DFT results

As3 B6 P1 Sb2 (P3m1), neutral vacancy on the arsenic sublattice (VAs) (site 3 of 3), pure-element reservoirs, 48-atom supercell by DFT-HSE06 (remark: doubtful: it includes the strain energy of another functional's geometry) → formation enthalpy 5.88 eV
SrPt5 (P6/mmm), neutral Ar interstitial, 36-atom cell, Sr-rich by DFT-r2SCAN → formation enthalpy 4.05 eV